Calculated properties

Si<sub>2</sub>Ge<sub>3</sub>C (Imm2) by DFT (PBEsol) => volume 18 Å³/atom